At the PBE level, a neutral As vacancy (site 4 of 4) in Ba2As2Se5 (space group P21) (36-atom cell) shows a mean outward displacement of first-shell atoms from the defect site of 0.245 angstrom and a maximum host-atom displacement of 0.782 angstrom.
At the rVV10 level, a neutral Te-on-W antisite (site 2 of 4) in W4SeTe7 (space group Pm) (24-atom cell) shows a mean outward displacement of first-shell atoms from the defect site of 0.328 angstrom and a maximum host-atom displacement of 0.528 angstrom.
According to LDA, a neutral Ta-on-V antisite in TaNbVN3 (space group P3m1) (24-atom cell) has a mean outward displacement of first-shell atoms from the defect site of 0.038 angstrom and a maximum host-atom displacement of 0.042 angstrom.
According to PBE+D3(BJ), a neutral Ga-on-Se antisite (site 2 of 2) in Ga4TeSe2S (space group P3m1) (32-atom cell) has a mean outward displacement of first-shell atoms from the defect site of 0.108 angstrom and a maximum host-atom displacement of 0.145 angstrom.
At the PBEsol level, a neutral Al antisite on the Bi site (site 2 of 2) in ScBi2AlO6 (space group R3, no. 146) (calculated in a cell of 30 atoms) shows a mean outward displacement of first-shell atoms from the defect site of -0.291 angstrom and a maximum host-atom displacement of 0.481 angstrom.
According to PBEsol, a neutral Sb vacancy (site 4 of 4) in Al3AsSb2 (space group P3m1) (36-atom cell) has a mean outward displacement of first-shell atoms from the defect site of -0.542 angstrom and a maximum host-atom displacement of 0.946 angstrom.
At the r2SCAN level, a neutral Si vacancy in Pd6GeSi2 (space group P31m) (27-atom cell) shows a mean outward displacement of first-shell atoms from the defect site of 0.040 angstrom and a maximum host-atom displacement of 1.706 angstrom.
At the PBEsol level, a neutral Al antisite on the Sc site (next to 4 Al and 8 Pd) in Sc2Pd3Al3 (space group P-4m2, no. 115) (calculated in a cell of 32 atoms) shows a mean outward displacement of first-shell atoms from the defect site of -0.061 angstrom and a maximum host-atom displacement of 0.090 angstrom.